Simulation summary

[transition-state theory on ωB97M(2)//PBE0-D3(BJ)] gas-phase reaction CrCp2 + HF → CrCpF + CpH (remark: not checked against measurements; a ground state's spin is unsure; the products need a change of spin; the barrier from the reactants' complex may be much higher): log10 of the pseudo-first-order rate coefficient (s⁻¹) at 200 °C under 100 Pa of the co-reactant = -10.4, log10 of the pseudo-first-order rate coefficient (s⁻¹) at 300 °C under 100 Pa of the co-reactant = -8.0, log10 of the pseudo-first-order rate coefficient (s⁻¹) at 400 °C under 100 Pa of the co-reactant = -6.3